Nb2Ru (P-3m1), (10-10) surface, 3.9 Å film by PBEsol => calculated electronic band gap 0.00 eV
Rb2TeSe2 (Cmc21), (110) surface, 6.3 Å film by HSE06 => calculated electronic band gap 2.37 eV
CrIrCo2 (Cmcm) by PBEsol => volume per atom 11.2 Å³/atom
CeNiAl4 (Cmcm) by LDA (remark: doubtful: it includes the strain energy of another functional's geometry) => E_f -0.52 eV/atom
GaSi3C3N (Pm), neutral carbon monovacancy (site 3 of 3), 32-atom cell by HSE06 => calculated largest spacing between adjacent energy levels near the Fermi level 1.621 eV, calculated HOMO-LUMO gap 1.536 eV
CaMgLaAg (P4mm) by r2SCAN+SOC => DOS within ~0.4 eV of E_F 0.815 states/eV per atom
Fe3ZnAl4 (P4/mmm), neutral carbon in an interstitial position, 32-atom cell by PBEsol => DOS within ~0.4 eV of E_F 0.542 states/eV per atom, net magnetic moment of the simulation cell (spin only) 0.000 μB, highest spin moment of any atom 0.000 μB
MgInGaO4 (Imma), substitutional germanium impurity at the indium site, 1 in 4 by vdW-DF3-opt1 (remark: doubtful: it includes the strain energy of another functional's geometry) => substitutional energy 0.98 eV